First-principles data

wurtzite-derived Zn2PN3 / r2SCAN / lattice thermal conductivity κa at 300 K from r2SCAN BTE calculations 29.78 W/(m·K) / lattice thermal cond. κ_latt ∥ b (T = 300 K, r2SCAN, Boltzmann eq.) 26.99 W/(m·K) / c-axis κ_lat at 300 K from first-principles Boltzmann transport (r²SCAN) 33.85 W/(m·K) / Λ at κ_cum/κL = 0.5 (r2SCAN phonon BTE, 300 K) 345.4 nm / κL (avg., isotopically pure, 300 K, r2SCAN-BTE) 31.63 W/(m·K) / four-phonon contribution to the total scattering rate of heat-carrying phonons at 300 K (BTE, r2SCAN) 4.9 %
BeCdSn2P4 (beryllium cadmium tin phosphide) (I-4, No. 82) / r2SCAN / lattice thermal conductivity κa at 300 K from r2SCAN BTE calculations 18.64 W/(m·K) / lattice thermal cond. κ_latt ∥ b (T = 300 K, r2SCAN, Boltzmann eq.) 18.64 W/(m·K) / c-axis κ_lat at 300 K from first-principles Boltzmann transport (r²SCAN) 17.21 W/(m·K) / Λ at κ_cum/κL = 0.5 (r2SCAN phonon BTE, 300 K) 394.0 nm / κL (avg., isotopically pure, 300 K, r2SCAN-BTE) 19.52 W/(m·K) / four-phonon contribution to the total scattering rate of heat-carrying phonons at 300 K (BTE, r2SCAN) 7.8 %